r²SCAN run on orthorhombic BaAgZnO₃ (space group Cmcm, no. 63) finished: density = 6.65 g/cm^3, ΔE vs. competing phases = 62 meV/atom, E_coh = 4.05 eV/atom, electronic DOS g(EF) = 0.11 per eV per atom
r²SCAN run on hexagonal Y₂AgIn₂ (space group P6₃/mmc, no. 194) finished: density = 6.53 g/cm^3, ΔE vs. competing phases = 99 meV/atom, E_coh = 3.64 eV/atom, electronic DOS g(EF) = 0.50 per eV per atom
r²SCAN run on tetragonal YPt₅Al₂ (space group I4/mmm, no. 139) finished: density = 14.70 g/cm^3, ΔE vs. competing phases = -43 meV/atom, E_coh = 6.10 eV/atom, electronic DOS g(EF) = 0.19 per eV per atom
r2SCAN+rVV10 run on orthorhombic CuPI₅ (space group Pnnm, no. 58) finished: density = 4.63 g/cm^3, ΔE vs. competing phases = 12 meV/atom, E_coh = 2.24 eV/atom
rev-vdW-DF2 run on PoTeSe (space group P-3m1) finished: density = 7.23 g/cm^3, ΔE vs. competing phases = 7 meV/atom
r²SCAN run on chalcopyrite CdSiAs₂ (space group I-42d, no. 122) finished: density = 5.04 g/cm^3, ΔE vs. competing phases = -48 meV/atom, E_coh = 3.07 eV/atom; vs observed: density = 5.12 g/cm³ (chalcopyrite, X-ray density, X-ray diffraction)
r²SCAN run on orthorhombic NiCoSe₄ (space group Pnma, no. 62) finished: density = 6.45 g/cm^3, ΔE vs. competing phases = 37 meV/atom, E_coh = 3.54 eV/atom, electronic DOS g(EF) = 0.27 per eV per atom
r²SCAN run on rhombohedral LaV₂Cu₂ (space group R-3m, no. 166) finished: density = 6.80 g/cm^3, ΔE vs. competing phases = 33 meV/atom, E_coh = 4.30 eV/atom, electronic DOS g(EF) = 0.69 per eV per atom